* orthorhombic TiWRu$_{3}$Co$_{2}$Ni [I2$_{1}$2$_{1}$2$_{1}$, no. 24], at 2 gigapascals: SCAN calculated energy gap 0.0 eV
* Sn3Cd3Se5Te [P4mm], on the lattice of Sn3Ge3Se5Te: hybrid DFT (HSE06) density of states N(E) averaged over approximately E$_{F}$ ± 0.4 eV 0.110 states/eV per atom
* orthorhombic Pd$_{5}$Sn [Pmmn, no. 59], keeping the Pd$_{5}$Al lattice: PET-OMAD-S (machine-learned potential) arithmetic mean of the Voigt and Reuss shear moduli 65.96 GPa, modulus of elasticity (Hill average) 181.2 GPa, VRH Poisson's ratio 0.374, polycrystalline longitudinal sound velocity 5.103 km s⁻¹, polycrystalline transverse sound velocity 2.291 km s⁻¹, elastic Debye temperature θ$_{D}$ 316.7 K
* orthorhombic InSnBi [Pnma, no. 62]: DFT-PBEsol density of states N(E) averaged over approximately E$_{F}$ ± 0.4 eV 0.483 states/eV per atom
* In2B2N3As [Imm2]: DFT (r2SCAN) a-axis lattice constant 3.302 angstrom, b-axis lattice constant 9.515 angstrom, length of lattice vector c 6.788 angstrom, density ρ 5.734 g/cc, mean NN distance 1.739 angstrom
* tetragonal FeRhPt [P4/nmm, no. 129]: MACE-MPA-0 (machine-learned potential) formation enthalpy -0.1 eV per atom
* monoclinic ordered Cs$_{1.5}$Na$_{0.5}$AuSb [Pm, no. 6]: DFT-PBEsol (remark: doubtful) direction-averaged optical dielectric constant 8.565, directionally averaged long-wavelength refractive index 2.927
* trigonal PbHg$_{5}$S$_{6}$ [P3m1, no. 156]: DFT-PBEsol density ρ 7.237 g/cc, a-axis lattice constant 4.186 angstrom, Hg-site bond length averaged over the 4 nearest neighbours 2.554 angstrom
* MgPb3Se3Te [Pmm2]: MACE-MPA-0 (machine-learned potential) (remark: without LO-TO splitting) highest optical phonon frequency at Γ 194 cm⁻¹
* monoclinic (benzene)tricarbonylchromium [P2$_{1}$/m, no. 11], at 3 gigapascals: DD-RSH-CAM calculated smallest direct gap 5.814 eV
* triclinic C$_{13}$H$_{16}$Ru [P$\bar{1}$, no. 2], at 6 gigapascals: HSE06+D3(BJ) (remark: doubtful: the cell isn't fully relaxed) wavenumber of the lowest-lying optical phonon at the Brillouin zone centre (negative if imaginary) 66.51 cm⁻¹
* alpha-KrF2 [I4/mmm], at 1.5 GPa: HSE06+BSE lowest direct exciton binding energy 4.139 eV, E$_{X}$ (lowest bright state) 4.621 eV